| formula | space group | method | bulk modulus K [GPa] |
|---|---|---|---|
| tetragonal Tc2FeGa3 | P4/mmm | DFT (r2SCAN) | 167 |
| fresnoite-type Cs2V3O8 | - | r²SCAN+U | 43 |